First-principles data

tetragonal MgS (magnesium sulphide) (P4, #75) / DFT-r2SCAN / density: 2.58 g/cm³ / energy above competing phases: 41 meV/atom / cohesive energy: 3.97 eV/atom [expt.: MgS (Fm-3m): cohesive energy = 4 eV per atom (from formation heats); MgS (cubic, Fm-3m): density = 2.68 g/cm³ (298 K)]
rhombohedral Cs₃Cu₃Sb₂O₈ (R-3m, #166), V_O / the study of a defect (r2SCAN, against HSE06's band edges) / mid-gap formation energy of an O vacancy at the oxygen-poor limit: -0.47 eV
orthorhombic NbPd₃Te (Pmmn, #59) / DFT-r2SCAN / density: 9.24 g/cm³ / energy above competing phases: 61 meV/atom / cohesive energy: 4.60 eV/atom / states at Fermi level: 0.44 per eV per atom
tetragonal K₂Ag₂PdTe₃ (P-4m2, #115) / DFT-r2SCAN / net moment: 0.0 μB per atom
Tl2TiF6 (P63mc) / DFT-r2SCAN (remark: with most of the surface rearranged) / flatness of the equilibrium shape: 1
rhombohedral Pt₃AuSb₈ (R-3, #148) / DFT-r2SCAN / net moment: 0.0 μB per atom
Ba19Se21 (P-1) / r2SCAN+rVV10 / shear modulus: 20 GPa / Young's modulus: 51 GPa
tetragonal Ir₄GaGe₄ (P-4c2, #116) / DFT-r2SCAN / energy of formation: -0.3 eV per atom
monoclinic BaZr₄N₆ (C2/c, #15), temperature: 1000, phases: crystal / DFT-r2SCAN / volume of the crystal at 1000 K, by ab initio dynamics: 16.03 Å³ per atom
tetragonal Mn₂FeRh₄Sb (102) (I4₁/amd, #141) / DFT-r2SCAN / surface energy: 1.6 J/m²
AgAu2Sc3O6 (Cmcm) / the study of doping limits (r2SCAN, against HSE06's band edges) / p-type doping limit above the valence-band top: -1.28 eV / n-type doping limit below the conduction-band bottom: 1.73 eV
cubic LaNi₇Pt₅₆ (Fm-3m, #225) / DFT-r2SCAN / volume: 15 Å³ per atom
monoclinic Lu₂BiInS₆ (C2/m, #12) / DFT-HSE06 / calculated least direct gap: 2.62 eV
ScV3O9 (C2/c) / DFT-r2SCAN / calculated band gap: 3.0 eV
K9Ni5Sn5O19 (P1) / r2SCAN+U / bulk modulus: 101 GPa
Na6Zn3Si3Se8S4 (I-42m) / r2SCAN+rVV10 / shear modulus: 17 GPa / Young's modulus: 45 GPa